First-principles data

Q: What does r2SCAN + a Boltzmann size-effect model give for NbPd2 (Immm) ((111) top surface, current in that plane and perpendicular to [1-10], single crystal with fully diffuse surfaces) (remark: not checked against measurements; its bulk resistivity comes from a calculation that missed its lab check)?
A: The square-wire resistivity at 295 K (5 nm wide) is 53.1 μΩ cm, the square-wire resistivity at 295 K (10 nm wide) is 36.2 μΩ cm and the square-wire resistivity at 295 K (20 nm wide) is 27.7 μΩ cm.

Q: What does harmonic transition-state theory on rev-vdW-DF2 give for the reaction [CH3][N]1[Si]2[N]([CH3])[C]12[CH3]* → cyclo[C(CH3)(NCH3)N(CH3)Si]* on Ir(111) (remark: this method missed its lab check on barriers; only an estimate, as no saddle converged; further bonds break past the saddle)?
A: The log10 of the forward rate constant in s⁻¹ (200 °C) is -2.0, the log10 of the forward rate constant in s⁻¹ (300 °C) is 0.2, the log10 of the forward rate constant in s⁻¹ (400 °C) is 1.8 and the log10 of the backward rate constant in s⁻¹ (300 °C) is 7.9.

Task: estimate the ωB97M-V//ωB97X-D3(BJ) result for the silylation channel of the gas-phase NbF5 + SiHCl3 reaction leading to Nb(SiCl3)F4 + HF (remark: not checked against measurements).
Answer: reaction enthalpy at 298 K 160.8 kJ/mol, Gibbs energy of reaction at 100 °C and 1 bar 165.6 kJ/mol, Gibbs energy of reaction at 200 °C and 1 bar 167.6 kJ/mol, Gibbs energy of reaction at 300 °C and 1 bar 169.5 kJ/mol and Gibbs energy of reaction at 400 °C and 1 bar 171.5 kJ/mol

Q: What does PBEsol give for the band of the rock of CH3 bonded to C (the lower in wavenumber of 2 such; 2 modes per cell) at the reacting site after the step N-H* + Hf(MeCp)2Me(OMe) → N-Hf(MeCp)2(OMe)* + CH4 on β-Si3N4(0001) (NH2: 6.0 nm⁻², NH: 6.0 nm⁻²) (1.5 nm² cell) (remark: not checked against measurements; the product may have lower forms; rough, from few k-points)?
A: The infrared intensity (per cell, summed over both in-plane directions) is 1.1 km/mol.

Q: What does r2SCAN+rVV10//rev-vdW-DF2 give for atomic O adsorbed on Ni/Si-terminated NiSi(111) (remark: the same calculation in rev-vdW-DF2 missed its lab check)?
A: The formation energy (against H2O(g) and H2(g)) is -1.41 eV.

Q: What does transition-state theory on r2SCAN+rVV10 give for the etch step (*O)3SiF + HF(g) → (*O)2SiF2 + *OH (HF breaking the Si-O back bond) on amorphous SiO2 with 4.1 OH per nm² (at a site where one Si atom starts bonded to F at 1.59, O at 1.60, O at 1.63, O at 1.63 Å, 1.45 nm² cell) (remark: this method missed its lab check on barriers; one patch of a glass that a learned potential made; one site of one small amorphous model; the reference surface relaxed to a lower form; the surface is metastable, as it has a lower form)?
A: The log10 of the rate of crossing the barrier in s⁻¹ (from the gas at 1 Torr, per free site, 25 °C) is -6.9, the log10 of the rate of crossing the barrier in s⁻¹ (from the gas at 1 Torr, per free site, 250 °C) is -2.8, the log10 of the rate of crossing the barrier in s⁻¹ (from the gas at 1 Torr, per free site, 600 °C) is -0.6, the log10 of the rate constant of crossing the barrier in s⁻¹ (from the adsorbed state, 25 °C) is -6.2, the log10 of the rate constant of crossing the barrier in s⁻¹ (from the adsorbed state, 250 °C) is 1.6 and the log10 of the rate constant of crossing the barrier in s⁻¹ (from the adsorbed state, 600 °C) is 5.9.

Task: estimate the LAK on r2SCAN geometries result for an In atom (neighbours O at 2.01, 2.11, 2.11 and 2.19 Å; nearest metal In at 3.05 Å; 2.18 Å from the defect) with the most spin in its sphere at an O vacancy (charge +1; the missing O was bonded to 4 In; nearest metals In at 2.2 Å, In at 2.2 Å, In at 2.3 Å, In at 2.3 Å and In at 3.4 Å) in amorphous oxide with a metal composition of In:Ga:Zn = 10:1:1 (remark: a learned potential made the glass; it may ionize in a larger cell; this form is never the stable one in HSE06).
Answer: net s spin on the atom (in its PAW sphere) 0.051 electrons, net p spin on the atom (in its PAW sphere) 0.047 electrons and net d spin on the atom (in its PAW sphere) 0.006 electrons

Q: What does rev-vdW-DF2 give for solid Hf2(C6H18N4Si)2(NMe2)4 (C6H18N4Si has SMILES CN(C)[Si]([N-2])(N(C)C)N(C)C) (molecular crystal, space group P21/c, 2 formula units per primitive cell)?
A: The density is 1.778 g/cm³, the lattice constant along the unique axis is 13.812 Å and the lowest optical phonon wavenumber at Γ is 25 cm-1.

Task: estimate the RPBE//rev-vdW-DF2 result for CHNH(ads) → HCN(ads) + H(ads) on Si-terminated TaSi2(10-12) (remark: the surface itself rearranges).
Answer: activation barrier from the adsorbed reactant 1.13 eV

Q: What does HSE06-D3(BJ)//r2SCAN+rVV10 give for the etch step *AlCl + *OH + HF(g) + HF(g) → *AlCl-F + HF(g) + H2O(g) (HF turning OH into H2O, with a second HF as the proton's relay) on chlorinated α-Al2O3(0001), with 5.1 terminal Cl and 5.1 bridging OH per nm² (1.37 nm² cell) (remark: not checked against measurements)?
A: The co-adsorption energy of both molecules before reaction (negative if bound) is -0.83 eV and the reaction energy (from the separated reactants to the separated products) is -0.03 eV.

Q: What does ωB97X-D3(BJ) give for gaseous MnCl⁻ (sextet, anion of: manganese monochloride)?
A: The Hirshfeld charge on the Mn atom is -0.49 e, the Hirshfeld charge on the Cl atom is -0.51 e, the Hirshfeld spin population on the Mn atom is 4.92 and the Hirshfeld spin population on the Cl atom is 0.08.

Q: What does transition-state theory on rev-vdW-DF2//r2SCAN+rVV10 give for the reaction [C3H5O]* + MoCl5 → Cl* + [C3H5O]MoCl4* at a full inhibitor layer of acetone (bound by acetone → C3H5O* + ½ H2; 4.6 per nm²) on bare Mo(110) (1.54 nm² cell, gas at 10 Pa) (remark: not checked against measurements; each molecule is taken to wait as the bound ion; from a constrained structure, not a true saddle; the adsorbed precursor is ionized, so this holds only at about one per cell; the product can fall back, so it assumes a further step that takes 1 s; the top may be a constrained point on the way into the layer; with estimated vibrations)?
A: The log10 of the net rate per site in s⁻¹, ignoring competing reactions (250 °C) is -2.1, the log10 of the net rate per site in s⁻¹, ignoring competing reactions (400 °C) is -4.6 and the log10 of the net rate per site in s⁻¹, ignoring competing reactions (550 °C) is -6.3.

Q: What does CCSD(T)//ωB97X-D3(BJ) give for the electron-induced heterolytic cleavage InH(OH) → In(OH)⁺ + H⁻ in the gas phase (remark: not checked against measurements)?
A: The thermochemical threshold energy at 0 K is 9.26 eV.

Task: estimate the LC-ωPBE-D3(BJ)/SMD//B3LYP-D4 result for the aqueous oxidation of the Ge-Si bond of GeH2(SiH3)-SiH3 (a cluster model of SiGe) by HOCl (3 further explicit waters, etchant at 1 mol/L, one-step oxidation) (remark: this method missed its lab check).
Answer: Gibbs energy of the reactant complex relative to the separated reactants (25 °C) 28.9 kJ/mol, Gibbs energy of the transition state relative to the separated reactants (Ge-O forms, Si-O forms, Ge-Si breaks, O-Cl breaks and H transfer, 25 °C) 118.5 kJ/mol and Gibbs energy of the product complex relative to the separated reactants (25 °C) -331.9 kJ/mol

Task: estimate the transition-state theory with Eckart tunneling on PW6B95-D3(BJ)//ωB97X-D3(BJ) result for MoOCl3 + NH3 → Mo(NH2)(OH)Cl3 (addition, gas phase) (remark: not checked against measurements; may be far slower at low pressure; the pair may be trapped as a complex).
Answer: log10 of the rate constant in cm³ molecule⁻¹ s⁻¹ (100 °C, high-pressure limit) -28.0, log10 of the rate constant in cm³ molecule⁻¹ s⁻¹ (200 °C, high-pressure limit) -25.3, log10 of the rate constant in cm³ molecule⁻¹ s⁻¹ (300 °C, high-pressure limit) -23.3 and log10 of the rate constant in cm³ molecule⁻¹ s⁻¹ (400 °C, high-pressure limit) -21.9

Q: What does RPBE//rev-vdW-DF2 give for NH on Co(0001) (0.85 nm² cell) (remark: not checked against measurements; lies above a mixture of thinner and denser layers in rev-vdW-DF2)?
A: The mean formation energy per adsorbate (10.6 per nm², against NH3(g) and H2(g)) is 0.56 eV.

Q: What does ωB97X-D3(BJ) give for gaseous PbF2 (name: lead difluoride)?
A: The Pb-F distance (center to ligand) is 2.039 Å and the F-Pb-F angle is 96 degrees.

Task: estimate the HSE06 on r2SCAN geometries result for an O atom (bonded to 3 Ga; 2.66 Å from the defect) at an O vacancy holding two H (charge +2; as one H on metal and a hydroxyl; the missing O was bonded to 3 Ga; nearest metals Ga at 1.6 Å, Ga at 2.0 Å, Ga at 2.3 Å, Zn at 3.1 Å and Ga at 3.2 Å) in amorphous oxide of Ga and Zn in the atomic ratio 2:1 (remark: such values missed their lab check; a learned potential made the glass).
Answer: quadrupole coupling C_Q of ¹⁷O 6.13 MHz

Task: estimate the B2GP-PLYP-D3(BJ)//ωB97X-D3(BJ) result for the gas-phase ion-pair formation e⁻ + GaH3(thf) → GaH3⁻ + THF⁺ + e⁻ (thf: tetrahydrofuran) (remark: not checked against measurements).
Answer: thermochemical threshold energy at 0 K 9.86 eV

Task: estimate the r²SCAN result for an O atom (bonded to 1 Ga and 3 Zn; to 1 Ga and 2 Zn without the defect; 3.40 Å from the defect) at an O vacancy (charge +2; the missing O was bonded to 1 In, 2 Ga and 1 Zn; nearest metals Ga at 1.9 Å, Ga at 2.0 Å, Zn at 2.1 Å, In at 2.5 Å and Zn at 3.7 Å) in amorphous InGaZnO4 of low density (5.24 g/cm³) (remark: not checked against measurements; a learned potential made the glass; includes a lasting rearrangement of the glass; without the cell's charged background, about 0.2 eV higher per unit of positive charge; with the core hole its sign may differ).
Answer: initial-state O 1s binding-energy shift (relative to its element's mean in the defect-free film) 0.31 eV and initial-state O 1s binding-energy shift (relative to the same atom without the defect) 0.39 eV

Q: What does r²SCAN give for an extra Cu atom in organosilicate glass (SiCOH) with one methyl group to three Si (charge -1, Fermi level at mid-gap, mean over cells' lowest sites) (remark: not checked against measurements; the glass is a bond-switching model)?
A: The solution energy (against bulk Cu) is 4.28 eV and the solution energy (against a free Cu atom) is 0.39 eV.

Task: estimate the LDA on r2SCAN geometries result for slip by 1/3[2-1-10] on (01-10) in titanium disilicide (TiSi2) (P6_222) (between atomic planes 0.66 Å apart) (remark: not checked against measurements).
Answer: unstable stacking fault energy (also relaxed sideways) 2139 mJ/m²

Q: What does ωB97M-V/C-PCM//B3LYP-D4 with no outer waters give for the aqueous equilibrium [Si(OH)4] + C2H4O2 ⇌ [Si(C2H3O2)(OH)3] + H2O (ligand, in any protonation state: acetate) (remark: not checked against measurements, and ωB97M-V/SMD's mean absolute error on binding constants is 8.1 log units)?
A: The log10 of the equilibrium constant at 25 °C is -3.4.

Q: What does r2SCAN ΔSCF give for an O atom (of a hydroxyl; neighbours Zn at 1.94 Å (which has 4 O), Zn at 2.14 Å (5 O), Zn at 2.16 Å (4 O); H at 0.967 Å; 0.97 Å from the defect) at interstitial H (charge +1; as a hydroxyl; nearest metals Zn at 2.5 Å, Zn at 2.6 Å, Zn at 2.6 Å, Zn at 2.9 Å and Zn at 3.0 Å) in amorphous oxide with a metal composition of In:Ga:Zn = 1:1:2 (remark: a learned potential made the glass; includes a lasting rearrangement of the glass; without the cell's charged background, about 0.2 eV higher per unit of positive charge)?
A: The core-level O 1s binding-energy shift (relative to its element's mean in the defect-free film) is 2.03 eV.

Task: estimate the rev-vdW-DF2 result for the reaction Ir(acac)2* → Ir(acac)* + acac* on Al/Ir-terminated IrAl(110) (acac: acetylacetonate) (remark: this method missed its lab check; DFT didn't follow the whole path).
Answer: activation barrier from the adsorbed reactant 1.60 eV

Q: What does r2SCAN+rVV10 with PBEsol's Born charges and ε∞ give for perovskite ErLaO3?
A: The static dielectric constant (at 0 K) is 33.7.

Task: estimate the LDA result for polar orthorhombic (Pca21) ZrO2 with Y on 6.25% of the cation sites and compensating vacancies on 1.56% of the O sites (stress-free, one quasi-random Zr30Y2O63 cell, uniform polarization reversal with oxygen crossing the cation planes, through Pbcm) (remark: the same calculation in r2SCAN+rVV10 missed its lab check; real films switch at far lower fields).
Answer: intrinsic coercive field from the path's steepest slope (forward) 16.0 MV/cm and intrinsic coercive field from the path's steepest slope (backward) 14.8 MV/cm

Task: estimate the optB88-vdW//r2SCAN+rVV10 result for the reaction [C2H3O2]* + Hf(NMe2)4 → NMe2* + [C2H3O2]Hf(NMe2)3* (Hf(NMe2)4 = tetrakis(dimethylamido)hafnium) at a full inhibitor layer of acetic acid (bound by AcOH + OH* → C2H3O2* + H2O; 4.5 per nm²), less one molecule per cell, on hydroxylated monoclinic ZrO2(-111), with 4.5 bridging OH per nm² (1.33 nm² cell) (remark: not checked against measurements; an unconfirmed saddle).
Answer: transition-state energy (relative to the separated reactants) 0.01 eV and activation barrier (from the adsorbed state) 1.25 eV

Q: What does optB88-vdW//r2SCAN+rVV10 give for the reaction Ru(EtCp)2 → C14H17Ru* + H* (by C-H scission; Ru(EtCp)2 = bis(ethylcyclopentadienyl)ruthenium) at a full inhibitor layer of C6H6 (bound by C6H6 → C6H6*; 2.5 per nm²), less one molecule per cell, on clean Ru(0001) surface (1.57 nm² cell) (remark: not checked against measurements; the inhibitors move aside, over an unknown barrier)?
A: The transition-state energy (relative to the separated reactants) is 0.07 eV, the activation barrier (from the adsorbed state) is 1.08 eV, the shift of the transition-state energy by the inhibitor (inhibited less uninhibited surface, each at its best site) is 1.74 eV and the reaction energy (from the separated reactants to the adsorbed products) is -1.27 eV.

Q: What does rev-vdW-DF2 give for a bilayer of MoSSe (S-Mo-Se from the bottom) on WSe2 midway between AbA BaB and AbA CbC stacking (sites lettered from the bottom, anions in capitals, strained to a common lattice) (remark: not checked against measurements)?
A: The electrostatic potential step (vacuum above minus below) is 602.2 mV.

Q: What does PBEsol give for a 6-atom W cluster on monolayer 1T-PtSe2 (unreacted with the surface) (remark: the same calculation in r2SCAN+rVV10 missed its lab check; a larger cell may hold a lower, longer shape; rests on an intact structure that is metastable against reacting with the surface; the flat form isn't level)?
A: The energy of the heaped or upright form less the flat-lying form is -3.43 eV.

Q: What does PBEsol on r2SCAN geometries give for the intrinsic stacking fault on (111) in C (Fd-3m) (with 10×10²⁰ free holes per cm³) (remark: not checked against measurements)?
A: The fault energy is 242 mJ/m².